Calculations on Cd3Zn3S2Se4 (space group Pm) ((001) plane strained biaxially by +1.6%) with DFT (PBEsol) yield a harmonic mean of the directional hole effective masses of 0.249 m_0, a strain energy per atom of 3.539 meV atom⁻¹ and an avg. in-plane stress (+ = tension) of 1.612 GPa. Calculations on Cs4RbAuO2Te (space group P4/mmm) with SevenNet-0 (machine-learned potential) yield a single-crystal elastic constant C44 of 5.16 GPa, an isotropic Poisson ratio (VRH) of 0.313, a polycrystalline P-wave velocity of 2.316 km/s, a speed of sound (shear waves, polycrystal) of 1.208 km/s and a Debye temperature derived from elastic moduli of 118.1 K. Calculations on AgCrTeF2 (space group P4/mmm) (magnetic ordering: UUD) with WC (remark: doubtful) yield a total energy with respect to the solution started from parallel spins of 52.66 meV per Cr atom. With DFT (r2SCAN), we obtain for Ga5NPAs3 (space group Cm) a theoretical Eg^dir of 0.249 eV. Calculations on LuCrB4 (space group Cmmm) with DFT (PBEsol) yield an average volume per atom of 9.2 Å^3/atom. Experimentally, TiO2 (rutile, P42/mnm) has a static permittivity of 96. With DFT (PBEsol), we obtain for TiO2 (space group Fd-3m) a static k value of 7.1. Calculations on InPd4BiSb2 (space group Cm) (Imm2 site ordering) with HISS yield a theoretical VBM–CBM gap of 0.00 eV. With DFT (PBEsol), we obtain for Pd3Co3Pt2Ni2 (space group P4mm) an average volume per atom of 12.8 Å^3/atom. With CHGNet 0.3.0 (machine-learned potential), we obtain for LaAu6Si2 (space group P4/mmm) ((001) plane strained biaxially by +1.6%) a strain energy per atom of 1.054 meV atom⁻¹ and an avg. in-plane stress (+ = tension) of 0.565 GPa. With PBEsol+DMFT, we obtain for SrCuTeO6 (space group P-31c) (under biaxial strain of +2.4% in the (0001) plane, other dimensions fixed) a maximum dynamically screened moment of a d shell in the paramagnetic state of 0.249 Bohr magnetons, a largest equal-time local magnetic moment of any d shell of 0.971 Bohr magnetons and an effective mass enhancement of 1.254. With HSE06+D3, we obtain for C5H4N2O3Se2 (space group P-1) a theoretical Eg^dir of 3.358 eV. With MS-PBEl, we obtain for C4H4Cl2 (space group P-1) a harmonic mean of the directional hole effective masses of 3.764 m_0.